Formula & Space group & System & Method & Remark & Result \\
\hline
InBPSb & R3m & -1.5% biaxial strain in the (0001) plane & optB88-vdW & - & total energy per atom referenced to zero strain 4.975 meV atom⁻¹; average in-plane stress (tensile positive) -2.364 GPa \\
ordered Mg0.5Zn0.5O & P4/mmm & +2.4% biaxial strain in the (001) plane & rigid-ion Morse (force field) & - & total energy per atom referenced to zero strain 9.950 meV atom⁻¹; average in-plane stress (tensile positive) 6.695 GPa \\
L12 TiPd3 & - & +1.6% uniaxial strain along [001] & MEAM (force field) & - & total energy per atom referenced to zero strain 0.901 meV atom⁻¹; uniaxial stress (tension positive) 1.251 GPa \\
wurtzite BN & - & -3.6% biaxial strain in the (10-10) plane & non-SCC DFTB (tight binding) & - & total energy per atom referenced to zero strain 42.68 meV atom⁻¹; average in-plane stress (tensile positive) -32.86 GPa \\
AlB2-type YB2 & P6/mmm & +1.5% biaxial strain in the (10-10) plane, other dimensions held & PET-MAD-S 1.6 (machine-learned potential) & - & total energy per atom referenced to zero strain 6.340 meV atom⁻¹; average in-plane stress (tensile positive) 5.349 GPa \\
rock-salt CaSe & Fm-3m & -1.2% biaxial strain in the (001) plane & PBE+D3 & - & total energy per atom referenced to zero strain 3.154 meV atom⁻¹; average in-plane stress (tensile positive) -1.630 GPa \\
delafossite PtCoO2 & - & +1.5% biaxial strain in the (0001) plane & CHGNet 0.3.0 (machine-learned potential) & - & total energy per atom referenced to zero strain 3.775 meV atom⁻¹; average in-plane stress (tensile positive) 3.237 GPa \\
Al & Fm-3m & +1% biaxial strain in the (110) plane & PBEsol & doubtful: the k-mesh, or the interpolation on it, may be too coarse & total energy per atom referenced to zero strain 1.228 meV atom⁻¹; average in-plane stress (tensile positive) 1.548 GPa \\